VPd2Pt (space group No. 123) by PBEsol → average DOS within approximately ±0.2 eV of the Fermi level 1.080 states/eV per atom, mean Fermi velocity ⟨vF⟩ 2.326 10⁵ m/s, electron spin polarization in an energy window around EF 84.18 %, G_VRH 106.6 GPa, Hill-averaged Young's modulus 277.6 GPa, elastic stiffness coefficient c11 328.2 GPa
CsRbK2CuAs2 (space group No. 160) by PBEsol → volume 37.8 Å³/atom
LiMgZn3Al (space group No. 160) by r2SCAN+D3(BJ) (remark: doubtful) → average DOS within approximately ±0.4 eV of the Fermi level 0.221 states/eV per atom
AsN (space group C2/m) by r2SCAN+D3(BJ) → calculated energy gap 1.89 eV
CdIn4Sb4S (space group No. 160) by TM → calculated energy gap 0.00 eV
HgAs2 (space group No. 69) by r2SCAN+rVV10+SOC → enthalpy of formation 0.33 eV per atom
rock-salt cadmium(II) selenide, -1% biaxial strain in the (001) plane by HSE12 (remark: without LO-TO splitting) → ω_max(Γ) 100 1/cm [experimental value: unstrained CdSe (P63mc): zone-centre TO phonon 165 cm⁻¹]
CsCl-type iron monosilicide, +2% biaxial strain in the (110) plane, other dimensions held by PBEsol (remark: doubtful) → mean Fermi velocity ⟨vF⟩ 1.653 10⁵ m/s
La2Mn2O3Te2 (space group I4/mmm), -2.4% biaxial strain in the (100) plane by PBEsol+DMFT → largest long-lived d-shell local moment in the paramagnetic state 4.766 Bohr magnetons, max. d-shell μ_inst 4.791 Bohr magnetons
In3AlP2As2 (space group P3m1), -4.5% uniaxial strain along [1-100] by CHGNet 0.3.0 (machine-learned potential) → volume 25.7 Å³/atom
PdS6F2 (space group No. 12) by r2SCAN+rVV10 → crystal density 3.203 g/cm³, mean NN distance 2.022 Å, unit-cell parameter a 7.999 Å, b 11.28 Å, c-axis lattice parameter 4.086 Å, ∠(a, c) of the conventional cell 108.8 deg
Ag2ZnSiSSe3 (space group No. 8) by HSE06 → volume 23.5 Å³/atom
Y2AgAuTe (space group No. 187), at 3 GPa by PBEsol → unit-cell parameter a 4.499 Å, c-axis lattice parameter 7.022 Å, crystal density 8.233 g/cm³, mean NN distance 2.911 Å, minimum distance from Te to its nearest neighbors 3.181 Å, longest center-to-vertex distance in the Te coordination polyhedron 3.511 Å
LaFe2Si (space group No. 166) by PBEsol+DMFT → largest long-lived d-shell local moment in the paramagnetic state 1.166 Bohr magnetons, max. d-shell μ_inst 2.025 Bohr magnetons, quasi-particle mass in units of the bare band mass 2.859
Zr4Ta4Si3Ge (space group No. 38) by LDA (remark: doubtful: it includes the strain energy of another functional's geometry) → enthalpy of formation -0.73 eV per atom
8H-ZnS (space group P63mc) by LDA → calculated energy gap 1.85 eV [experimental value: band gap 3.83 eV (8H)]
Ag2ZnSnS4 (space group I-4) by HSE06 → volume 23.3 Å³/atom
Al4Pb (space group No. 87) by r2SCAN → lowest Γ-point phonon frequency excluding acoustic modes (imaginary reported as negative) 97.07 1/cm
LaYSiSe (space group No. 160) by LAK (remark: doubtful: it includes the strain energy of another functional's geometry) → enthalpy of formation -1.45 eV per atom
Bi2Sb2S2TeSe3 (space group No. 8) by r2SCAN+D3(BJ) → volume 28.2 Å³/atom
Ti2Al3 (space group No. 83) by EAM (force field) → bulk elastic modulus 51 GPa
ZrRhPdAl (space group No. 216) by PET-MAD-S 1.6 (machine-learned potential) (remark: without LO-TO splitting) → ω_max(Γ) 263 1/cm
GeSi4 (space group No. 12) by PBEsol → vt (polycrystal) 4.473 km s⁻¹, θD from the mean sound velocity 538.5 K
LiICl2 (space group P63/mmc) by r2SCAN+D3(BJ)-ATM (remark: doubtful) → average electronic part of the relative permittivity 3.741, directionally averaged long-wavelength refractive index 1.934
W3Rh (space group No. 221) by PBEsol → θD from the mean sound velocity 310.6 K
Sr2ScAgO4 (space group No. 123) by MACE-MPA-0+D3(BJ) (machine-learned potential) (remark: without LO-TO splitting) → ω_max(Γ) 645 1/cm
MgMnNi4Au2N2 (space group No. 139), -3% biaxial strain in the (100) plane by MACE-MPA-0 (machine-learned potential) (remark: not the ground state) → lowest Γ-point phonon frequency excluding acoustic modes (imaginary reported as negative) 56.41 1/cm
MoAl (space group No. 51) by PBEsol → enthalpy of formation -0.11 eV per atom
CuPS3 (space group No. 136), at 8 GPa by PBEsol+U → volume 16.7 Å³/atom
Ga2Al2P3Sb (space group No. 5) by GFN1-xTB (tight binding) (remark: without LO-TO splitting) → ω_max(Γ) 404 1/cm
ZrW (space group No. 227) by PBEsol (remark: without LO-TO splitting) → ω_max(Γ) 206 1/cm
NbFeIr6 (space group No. 187) by r2SCAN+SOC (remark: not the ground state) → average DOS within approximately ±0.4 eV of the Fermi level 0.674 states/eV per atom, maximum local spin moment 3.225 Bohr magnetons, magnitude of the largest atomic orbital magnetic moment 0.103 Bohr magnetons, energy of mixing ΔE_mix (reference states: NbIr3 and FeIr3, both in space group P63/mmc) 26.44 meV per atom